First-principles data

aluminum nitride AlN, osmium-on-aluminum substitution (Os_Al), charge -2, spin 3/2, about C3v symmetry, nucleus: Os with 4 N at 2.10 to 2.21 Å, part of the defect and with the most spin
functional: DD-PBE0 on HSE06 geometries
remark: transition-metal guests' couplings missed their lab check; the orbital term is left out, and may be large; the isotropic part lacks core polarization
¹⁸⁹Os anisotropic hyperfine parameter b (A_∥ = a + 2b): 10.1 MHz

alpha-quartz SiO₂ [P3₂21, no. 154], osmium-on-silicon substitution (Os_Si), charge -1, spin 3/2, about C2 symmetry, nucleus: Os with 4 O at 1.93 to 1.94 Å, part of the defect and with the most spin
functional: DD-PBE0 on HSE06 geometries
remark: transition-metal guests' couplings missed their lab check; the orbital term is left out, and may be large; the isotropic part lacks core polarization
¹⁸⁹Os anisotropic hyperfine parameter b (A_∥ = a + 2b): -12.4 MHz